DFT-r2SCAN run on Mg3Zn5Hf4O16 in P2, (110) surface finished: specific surface energy = 1.27 J m⁻²
DFT-HSE06 run on Li4TeO5 in P-1 finished: calculated bandgap energy = 5.06 eV
r²SCAN+rVV10, without spin-orbit coupling, at 300 K run on Be1 Cd1 Te2 in Pna2_1 finished: electron DOS mass = 1.26 m_e, m*_DOS,h = 0.89 m_e
derived from HSE06, and from the study of doping limits (r²SCAN+rVV10, against HSE06's band edges) run on Ge1 In1 Na1 Se4 in I-4 finished: doping-limit window width = 0.94 eV
DFT-r2SCAN run on hexagonal PtPb(10-10) slab (remark: on (10−10), with the saddle 0.02 eV below the gas) finished: dissociative adsorption barrier of gas-phase H2S (r2SCAN) = 0.00 eV
RPBE run on FePd2Au2 in I4/mmm, (001) surface, slab: large finished: Ead of H using RPBE = 0.22 eV, Ead of O using RPBE = 2.88 eV, RPBE adsorption energy difference E_ads(H) − E_ads(O) = -2.66 eV
DFT-r2SCAN run on Lu1 Nd1 O3 in Pnma (remark: without LO-TO splitting) finished: highest Γ-point phonon frequency = 632 1/cm
DFT-HSE06 run on Ge1 Nd2 O5 in P2_1/c (remark: 4f levels left out) finished: calculated lowest direct bandgap = 5.68 eV
DFT-r2SCAN run on Bi1 O4 Pa1 in I4_1/amd finished: mean atomic volume = 13.7 Å³/atom
DFT-HSE06 run on ordered In0.5Ga0.5Te in P6_3mc finished: magnetization M = 0.00 μ_B/atom
r²SCAN+rVV10 run on C6 K1 in P6_3/mmc finished: magnetization M = 0.00 μ_B/atom
DFT-r2SCAN run on Fe1 Nb11 Si24 in C222 finished: magnetization M = 0.00 μ_B/atom